Computed values

We ran harmonic transition-state theory on r2SCAN+rVV10//rev-vdW-DF2 on the dissociation of adsorbed CH<sub>3</sub>CH<sub>2</sub>C into adsorbed CH<sub>3</sub>CHC and adsorbed H on the Ru/Si-terminated (110) surface of CsCl-type RuSi (remark: the same calculation in rev-vdW-DF2 missed its lab check on barriers) and found that its log₁₀ of the forward rate constant k<sub>f</sub> (s⁻¹) at 200 °C is 10.4, its log₁₀ of the forward rate constant k<sub>f</sub> (s⁻¹) at 300 °C is 10.8, its log₁₀ of the forward rate constant k<sub>f</sub> (s⁻¹) at 400 °C is 11.1 and its log10 of the reverse rate coefficient in s⁻¹ per surface site at 300 °C, for unit coverages of the reacting species is 9.5.
When the reaction cyclo[CH2CH2CH2CH2CH]* → cyclo[CH2CH2CH2CHCH]* + H* on Si-terminated ZrSi2(021) (axes c < a < b) is calculated with harmonic transition-state theory on optB88-vdW//rev-vdW-DF2 (remark: the same calculation in rev-vdW-DF2 missed its lab check on barriers), the log₁₀ of the forward rate constant k<sub>f</sub> (s⁻¹) at 200 °C is -1.3, the log₁₀ of the forward rate constant k<sub>f</sub> (s⁻¹) at 300 °C is 1.1, the log₁₀ of the forward rate constant k<sub>f</sub> (s⁻¹) at 400 °C is 2.8 and the log10 of the reverse rate coefficient in s⁻¹ per surface site at 300 °C, for unit coverages of the reacting species is 2.1.
We ran harmonic transition-state theory on rev-vdW-DF2 on Ni(CO)* → Ni* + CO* on the Ni/Si-terminated NiSi(111) surface (remark: this method missed its lab check on barriers) and found that its log₁₀ of the forward rate constant k<sub>f</sub> (s⁻¹) at 200 °C is -1.3, its log₁₀ of the forward rate constant k<sub>f</sub> (s⁻¹) at 300 °C is 1.2, its log₁₀ of the forward rate constant k<sub>f</sub> (s⁻¹) at 400 °C is 2.9 and its log10 of the reverse rate coefficient in s⁻¹ per surface site at 300 °C, for unit coverages of the reacting species is 8.9.
We ran harmonic transition-state theory on optB88-vdW//rev-vdW-DF2 on the reaction CH2CH* → CH2* + CH* on Si-terminated C49-TiSi2(021) (axes a < c < b) (remark: the same calculation in rev-vdW-DF2 missed its lab check on barriers; the barrier may be too low, as DFT didn't follow the whole path) and found that its log₁₀ of the forward rate constant k<sub>f</sub> (s⁻¹) at 200 °C is 4.3, its log₁₀ of the forward rate constant k<sub>f</sub> (s⁻¹) at 300 °C is 5.8, its log₁₀ of the forward rate constant k<sub>f</sub> (s⁻¹) at 400 °C is 6.9 and its log10 of the reverse rate coefficient in s⁻¹ per surface site at 300 °C, for unit coverages of the reacting species is 2.5.